Calculated properties

When the (100) face of AgLaSb2 in P4/nmm, no. 129 (film thickness 8.8 Å) is calculated with r²SCAN (remark: doubtful: it includes the strain energy of another functional's geometry), the γ_surf is 0.92 J/m².
When the (010) face of Al2In2PAs3 in Cm, no. 8 (film thickness 4.1 Å) is calculated with PET-MAD-S 1.6 (machine-learned potential), the γ_surf is 0.56 J/m².